Computed values

r2SCAN meta-GGA predicts that La$_{4}$Ga$_{3}$Si$_{5}$ in #8 has a mean first-shell distance ⟨R⟩ for the La site of 3.279 Å.